Computed values

crystal & space group & case & functional & remark & distance from K to As (the nearest As among the neighbors of K and of its starting site) [Å] & distance from K to As (the 2nd to 4th nearest As among the neighbors of K and of its starting site) [Å] \\
\hline
zinc-blende GaAs & F-43m & K on Ga's site, charge -2, K relaxed off the site & DFT-PBEsol & from a small supercell, whose images affect the defect strongly & 2.87 & 2.91 \\